Computed values

When AgCo4Ni3 (space group P3m1, trigonal) ((0001) in-plane biaxial strain of -1.5%) is calculated with GGA-PBEsol, the cell parameter a is 2.483 Å, the c-axis lattice parameter is 16.51 Å, the crystallographic density Dx is 9.792 g cm⁻³, the average nearest-neighbour interatomic distance is 2.441 Å, the shortest Ag nearest-neighbour distance is 2.483 Å and the longest Ag bond length in the first coordination shell is 2.736 Å. When FePbTeO6 (space group P-31m, trigonal) is calculated with PET-OMat-S (machine-learned potential), the B0 is 51 GPa. When HfPd2NiGe2 (space group P-4m2) is calculated with AM05, the DOS near EF (about ±0.2 eV) is 0.680 states/eV per atom. When Mn2Au4Pd3 (space group C2/m, monoclinic) is calculated with HSE (remark: not the ground state), the calculated band-gap energy is 0.0 eV. When NbCrPt6 (space group P-6m2, hexagonal) is calculated with PBEsol+DMFT, the largest paramagnetic-state d-shell local moment at long times is 3.742 Bohr magnetons and the largest instantaneous d-shell magnetic moment is 3.943 Bohr magnetons. When HfTaSeTe3 (space group Pm, monoclinic) is calculated with rVV10, the wavenumber of the lowest-lying optical phonon at the Brillouin zone centre (negative if imaginary) is 68.18 1/cm. When MgNi5Sn (space group P4/mmm, tetragonal) is calculated with GGA-PBEsol, the formation enthalpy is 0.0 eV per atom. We ran HSE on NaAg2GaCl6 (space group R3, rhombohedral) (lattice fixed to that of NaAg2InCl6) and found that its calculated smallest direct gap is 3.280 eV. We ran B3PW91 on In5AlGa2PAs7 (space group Pm, monoclinic) and found that its calculated band-gap energy is 1.0 eV. We ran WC on Ba2PdNiSb2 (space group P-6m2, hexagonal) and found that its magnetic moment per atom is 0.0 μB per atom. When BaSrNH (space group Cm) (+2% biaxial strain in the (010) plane) is calculated with r²SCAN, the E_strain is 3.432 meV atom⁻¹ and the mean in-plane stress σ∥ (positive = tensile) is 1.418 GPa. When SnGeCSi5 (space group P222, orthorhombic) (ε_[001] = +3%, uniaxial) is calculated with HSE, the calculated band-gap energy is 0.0 eV.